1. CO2* → CO* + O* over Ru(0001) with a CO precoverage of 9.8 per nm², 1.02 nm² cell: optB88-vdW//rev-vdW-DF2 (remark: the same calculation in rev-vdW-DF2 missed its lab check on clean surfaces' barriers; the barrier may be too high, as the path starts above the reactants' lowest state) transition-state energy relative to the adsorbed reactant 0.80 eV, reverse activation energy relative to the separately adsorbed products 1.36 eV
2. Mo(CH2CHCH2)(CO)(ads) → Mo(CO)(ads) + CH2CHCH2(ads) on Mo(111): rev-vdW-DF2 (remark: this method missed its lab check; the saddle has no imaginary mode on a rigid slab; DFT didn't follow the whole path) transition-state energy relative to the adsorbed reactant 0.67 eV